Simulation summary

Cs$_2$KCr$_3$Te$_6$ (cesium potassium chromium telluride) (space group C2/m) / HSE06 (remark: doubtful: it includes the strain energy of another functional's geometry) / formation energy referenced to the R$\bar{3}$m phases of CsCrTe$_2$ and KCrTe$_2$ 8.116 meV per atom